DFT results

[r²SCAN+rVV10 on rescaled rev-vdW-DF2 geometries] one S atom replacing one Si atom 5.1 Å under the Si-terminated (011) face of PtSi, shortest axis b, longest axis c (remark: the same calculation in rev-vdW-DF2 missed its lab check on pure metals): incorporation energy of S in place of Si (vs. gaseous H2S less H2 for S, crystalline Si for the removed atom) = 2.04 eV
[PBE0-D3(BJ)/SMD//B3LYP-D4] the aqueous cleavage of the B-O bond of [B(OH)F2-OSiH3]⁻ (a cluster model of borosilicate glass) by HF with H3O⁺, 3 further explicit waters, etchant at 1 mol/L, its parts already together, dissociative path (remark: this method missed its lab check; no saddle was found, so a constrained structure stands in for it): Gibbs free energy of TS2 (B–F bond formation with H transfer) relative to the separated reactants at 25 °C = 33.6 kJ mol⁻¹
[optB88-vdW//rev-vdW-DF2] reaction Ru(cymene)(chd)* + O* → Ru(cyclo[CH2CHCHCHCHCH])(cymene)* + OH* on Ru(10-15), chd: 1,3-cyclohexadiene, cymene: p-cymene (remark: the same calculation in rev-vdW-DF2 missed its lab check; the barrier may be far too high, as the path may not begin at the reactant's lowest pose): ETS − EIS, with the reactants adsorbed separately as the initial state = 1.41 eV
[RPBE//rev-vdW-DF2] reaction MoO(acac)2(OH)* → MoO(acac)2* + OH* on Mo(321), acac: acetylacetonate: barrier height from the adsorbed reactant to the transition state = 0.16 eV
[r2SCAN meta-GGA] S substituting for Si at the coincidence interface of tetragonal MoSi2(110) with Ti(0001), most stable site, solute coverage 1 per 0.71 nm², surface-cell ratio 4:9, rotation angle 0.1°, Ti strain 2.8% and 2.5% (remark: an idealized interface, with no sites tried inside the Ti; a lower structure may exist; a lower, rearranged form isn't counted): smallest S-Ti spacing around the S solute = 2.31 angstrom, smallest S-Mo spacing around the S solute = 2.41 angstrom, smallest S-Si spacing around the S solute = 2.55 angstrom, Voronoi cell volume of the S solute = 12.9 Å³
[r²SCAN+rVV10] CH2 adsorbed on Ir(111), with a quarter layer of O in fcc hollows (2×2), coverage 0.98 per nm², reacted: split into CH (on Ir and O) and H (on Ir), 1 C-H bond opened (remark: not checked against measurements; other products may be lower): ΔE_ads, reactive, from the gas phase (exothermic < 0) = -4.57 eV
[r2SCAN meta-GGA] diamond (C), sulfur substitutional (S_{C}), electrically neutral: on-site spring constant k_min of sulfur in the most compliant direction = 27.5 eV/Å², middle eigenvalue of the on-site force-constant matrix of S = 55.2 eV/Å², on-site IFC of S (stiffest axis) = 55.2 eV/Å²
[HSE06 on r²SCAN+rVV10 geometries] an 8-layer stack of MoSe2 in AbA BcB CaC AbA BcB CaC AbA BcB stacking, sites lettered from the bottom, anions in capitals (remark: not checked against measurements): V_8 − V_7 (mean electrostatic potential at each layer's atoms, layers numbered from the bottom) = -54.1 mV
[r²SCAN + T-matrix and Boltzmann transport] 4H-SiC (P63mc), B on C's site, 4H polytype, quasi-cubic (k) C site, charge -1, no free-carrier scattering, 1e20 defects/cm³ (remark: this method missed its lab check on dopants that give free carriers; the defect's scattering is probably a little low; the change in the bonds probably reaches beyond the atoms calculated): mean phonon-defect scattering rate τ⁻¹ at 2 THz from the force-constant perturbation VK alone = 0.011 ns⁻¹, mean phonon-defect scattering rate τ⁻¹ at 3 THz from the force-constant perturbation VK alone = 0.053 ns⁻¹, mean phonon-defect scattering rate τ⁻¹ at 4 THz from the force-constant perturbation VK alone = 0.17 ns⁻¹, mean phonon-defect scattering rate τ⁻¹ at 6 THz from the force-constant perturbation VK alone = 1.1 ns⁻¹, mean phonon-defect scattering rate τ⁻¹ at 8 THz from the force-constant perturbation VK alone = 7.9 ns⁻¹, mean phonon-defect scattering rate τ⁻¹ at 12 THz from the force-constant perturbation VK alone = 18 ns⁻¹
[PBE0-D3(BJ) on r²SCAN+rVV10 geometries] organosilicate glass (SiCOH) with CH3/Si = 1 (Si22C22O33H66 model), one H2O molecule, most stable site in a single supercell, center 1.33 Å from the nearest unperturbed host atom, shortest guest–host distance d(H–O) = 1.87 Å (remark: not checked against measurements; the glass is a bond-switching model): solution energy E_sol (gas-phase reference, negative = bound) = -0.54 eV
[DFT-LDA] Sr- and O-deficient SrTiO3 perovskite (1 V_Sr and 1 V_O in 8 formula units), energetically preferred among sampled configurations, mechanically free (remark: not checked against measurements): energy relative to 0.875 perovskite SrTiO3 + 0.125 rutile TiO2 = 304.2 meV per formula unit
[PBEsol + non-self-consistent spin-orbit coupling on rescaled r²SCAN geometries] Ta (#229), freestanding NW (wire axis ∥ [100], D = 1.52 nm), periodic cell of 33 atoms, current parallel to the wire, at 300 K (remark: not checked against measurements; a slightly lower magnetic state may exist): Sharvin conductance = 25.4 G₀, specific ballistic conductance Gb/A = 1.11 ×10¹⁵ S/m², (G_bal/A)/(G_bal/A)_bulk = 0.594, bulk-normalized conductivity (CRTA, same τ as bulk) = 0.376
[LAK on r²SCAN geometries] low-density a-InGaZnO4 (ρ = 5.53 g/cm³), O atom (bonded to 1 In, 1 Ga and 2 Zn; 3.86 Å from the defect) at interstitial H (charge +1; as a hydroxyl; nearest metals Ga at 2.4 Å, In at 2.7 Å, Ga at 2.8 Å, Zn at 2.9 Å and In at 3.5 Å) (remark: such values missed their lab check; a learned potential made the glass): nuclear quadrupole coupling constant C_Q of ¹⁷O = -1.76 MHz
[a collision-limit estimate on r²SCAN-D4//PBE0-D3(BJ)] gas-phase reaction SiF3(SMe) → SiF3 + SMe (remark: not checked against measurements): log₁₀ of the upper-bound high-pressure-limit rate coefficient in s⁻¹ at 200 °C = -22.4, log₁₀ of the upper-bound high-pressure-limit rate coefficient in s⁻¹ at 300 °C = -15.2, log₁₀ of the upper-bound high-pressure-limit rate coefficient in s⁻¹ at 400 °C = -10.2
[rev-vdW-DF2] splitting of surface-bound CHCHC into surface-bound CCHC and one hydrogen adatom on the silicon/titanium-terminated (131) face of C54 TiSi2 (a-axis shortest, c-axis longest) (remark: not checked against measurements): reaction energy E_rxn, non-interacting separate adsorbates = 0.26 eV
[ωB97M-V//ωB97X-D3(BJ)] gas-phase dissociative ionization e⁻ + BH3(OMe2) → BH2(OMe2)⁺ + H + 2 e⁻ (remark: not checked against measurements): thermodynamic energy threshold E_thr at 0 K = 9.29 eV
[r²SCAN+rVV10] one Ir atom on a freestanding ML h-BN membrane with a tetra-vacancy (N site and its three nearest-neighbour sites empty) (remark: this method missed its lab check): adsorption energy at the most stable site, relative to the isolated atom (positive = bound) = 8.85 eV, E_f at the lowest-energy site (μ_Ir = bulk Ir) = -1.26 eV, energy at the most stable site relative to an adatom on the pristine sheet = -7.78 eV
[ωB97M-V//r²SCAN+rVV10] α-AlF3(01-12), five-coordinated site, reaction Al(hfac)2* + F* + Hhfac(g) → Al(hfac)3* + HF(g) at a top Al atom (originally bonded to 5 F), 1.92 nm² surface cell (remark: not checked against measurements; a state may be metastable): energy of reaction for ligand uptake = 0.97 eV
[HSE06-D3(BJ)//r²SCAN+rVV10 with a ωB97M-V cluster correction] otherwise Cl-covered Ge(001)-2×1, reaction Si3H8(g) → Si2H5* + SiH3* (dissociative adsorption) at the two atoms of one dimer (bare Ge and bare Ge), 2.56 nm² cell (remark: r2SCAN+rVV10 missed its lab check on barriers; one fragment hasn't reached its own site): activation barrier from the adsorbed state = 0.29 eV, ΔE‡ measured from the infinitely separated reactants = -0.70 eV, Ea,overall (largest energy increase from any state to a later one) = 0.29 eV
[LAK] Ca3Ni4Ga4 (I-43m), r2SCAN structure: average Fermi velocity = 3.85 ×10⁵ m/s
[r²SCAN+rVV10] amorphous-phase Al3O3N, reaction Al-N + H2O → Al-OH + H-N of one molecule with one Al-N bond, arithmetic mean across 3 typical bonds (remark: this method missed its lab check on reaction energies; a learned potential made the glass; the search is unsure in glasses with a metal; many such bonds gave no path; at some sites the attacked bond doesn't fully break): ΔE_rxn (vs. free molecule + empty glass, negative = favourable) = 0.36 eV
[DFT (PBEsol)] wz-GaN with a cation-site Lu concentration of 16.7%, zero external stress, random alloy modelled by one Ga40Lu8N48 SQS (remark: the same calculation in HSE06 missed its lab check): calculated energy band gap (counting any defect levels) = 2.0 eV
[r²SCAN+rVV10//rev-vdW-DF2] H abstraction from AlH(N(CH3)3)* by the Ni(111) surface giving Al(N(CH3)3)* + H* (remark: this method puts whole depositions too far uphill): reaction energy E_rxn, non-interacting separate adsorbates = -0.21 eV
[r²SCAN+rVV10] initially bare amorphous HfO2, after replacing 10.0 O per nm² by S, 1.20 nm² cell (remark: a rebuilt layer, which a real surface needn't reach; one patch of a glass that a learned potential made; the slab may be too thin): mean net Bader charge before modification, lifted surface Hf atoms bonded to 5 added S atoms = 2.67 e, average Bader charge after modification on lifted surface Hf bonded to 5 added S = 2.19 e
[ωB97M-V/C-PCM//B3LYP-D4 with no outer waters and a literature proton hydration energy] ionization of aqueous C6H13NO4 to C6H12NO4⁻ and H⁺, ligand, in any protonation state: bicinate (remark: the same calculation in ωB97M-V/SMD missed its lab check): −log Ka at 25 °C = 8.8
[PBEsol + Boltzmann transport with a constant relaxation time] NiLu (#62), structure optimized with r2SCAN, axes chosen so that a > c > b (remark: the same calculation in r2SCAN missed its lab check on Hall coefficients for a constant mean free path; a component's sign depends on the scattering that is assumed; so anisotropic that a polycrystal's value can lie far from the mean): normal Hall coefficient at 295 K (low field along a, negative for n-type conduction) = 1.45 ×10⁻¹⁰ m³/C, ordinary RH at 295 K (H ∥ b, low-field limit, negative if electron-like) = -0.390 ×10⁻¹⁰ m³/C, ordinary weak-field Hall coefficient at 295 K with the field along the c axis (negative for electron-like carriers) = 2.35 ×10⁻¹⁰ m³/C, orientationally averaged weak-field ordinary Hall coefficient at 295 K = 1.14 ×10⁻¹⁰ m³/C
[r²SCAN + T-matrix and Boltzmann transport] zinc-blende GeSi, iron interstitial (Fe_{i}), ordered host lattice, charge-neutral defect with 2 unpaired electron spins, N_defect = 1 x 10^20 cm^-3 (remark: this method missed its lab check; leaves out scattering by the defect's spin or reorientation; the real, disordered material conducts heat much less well): decrease in the lattice contribution to the thermal conductivity at 300 K = 43 %, thermal resistivity increment ΔW (300 K) = 5.9 m K/kW
[DFT (PBEsol)] Pca2₁ HfO2 with 3.12% Te on the cation sites, unstressed, a single quasi-random Hf31TeO64 supercell, uniform P reversal in which polar and spacer layers trade places (remark: not checked against measurements): energy barrier for polarization reversal = 86.6 meV per formula unit, energy of the switched state relative to the initial state, with the dopant sites unchanged = 0.0 meV per formula unit, Ps = ΔP/2 along the c axis = 52.3 μC/cm²
[r²SCAN-D4//ωB97X-D3(BJ)] gas-phase dissociative electron attachment e⁻ + TeCl(SMe) → Te(SMe) + Cl⁻ (remark: not checked against measurements): thermodynamic energy threshold E_thr at 0 K = -0.97 eV
[transition-state theory on RPBE//r²SCAN+rVV10] NH2/NH-terminated β-Si3N4(0001) (6.0 and 6.0 nm⁻², respectively), etch step (*N)2(*NH)Si(NH2) + HF(g) → (*N)2SiF(NH2)···*NH2 (HF adding across the Si-N back bond (to *NH), with a neighbouring group of the surface as the proton's relay), 1.50 nm² surface cell (remark: r2SCAN+rVV10 missed its lab check on barriers): log10 of the rate per empty site in s⁻¹ for gas-phase reactant at 1 Torr crossing the barrier at 250 °C = -9.9, log10 of the rate per empty site in s⁻¹ for gas-phase reactant at 1 Torr crossing the barrier at 600 °C = -5.1, log10 of the kinetic constant in s⁻¹ for the adsorbed molecule passing over the barrier at 25 °C = -16.6, log10 of the kinetic constant in s⁻¹ for the adsorbed molecule passing over the barrier at 250 °C = -4.2, log10 of the kinetic constant in s⁻¹ for the adsorbed molecule passing over the barrier at 600 °C = 2.4
[scalar-relativistic ωB97M-V] O–Zr pair (neutral atoms, isolated), lowest-energy state found, with respect to the isolated atoms (remark: not checked against measurements): energy relative to the separated atoms at R = 0.45 Å = 897.9 eV, energy relative to the separated atoms at R = 0.5 Å = 668.7 eV, energy relative to the separated atoms at R = 0.6 Å = 383.8 eV, energy relative to the separated atoms at R = 0.7 Å = 218.5 eV, energy relative to the separated atoms at R = 0.8 Å = 122.3 eV, energy relative to the separated atoms at R = 0.9 Å = 67.44 eV
[rev-vdW-DF2] F in place of one Ru atom 0.2 Å below the Ru/Si-terminated CsCl-type RuSi(110) surface, F relaxes off the site: height of the fluorine atom over the uppermost atoms of the pristine surface = 1.19 angstrom, off-site displacement of F = 2.29 angstrom, shortest d(F–Si) = 1.67 angstrom, Bader charge of the fluorine atom = -0.85 e, largest host-lattice atomic displacement u_max = 0.20 angstrom